Simulation summary

Ni9Ga3C [P4/mmm], -1.5% biaxial strain in the (001) plane by PET-OMat-S (machine-learned potential) -> E_strain 3.743 meV per atom, average in-plane stress (tensile positive) -3.638 GPa